Simulation summary

YRu6As4 (P-6m2), neutral Ru vacancy (12-fold site), 33-atom cell
functional: GGA-PBEsol
DOS near E_F (about ±0.4 eV): 0.597 states/eV per atom

Sc2ZrPd (P4/mmm)
functional: GGA-PBEsol
volume per atom: 20.0 A^3/atom

BeCu2SnSe4 (I-4), Pb substituting for Sn, 1 in 4
functional: GGA-PBEsol
ΔE_sub: 0.65 eV

zirconium nickel chloride Zr₆NiCl₁₅ (Im-3m, no. 229), Te on the Cl site (site 1 of 2), 1 in every 30 substituted
functional: r²SCAN
lattice parameter along the a axis: 10.35 Å
⟨d_NN⟩ (dopant site, 2-fold coordination): 2.742 Å
ΔV_atom/V_atom: 2.809 %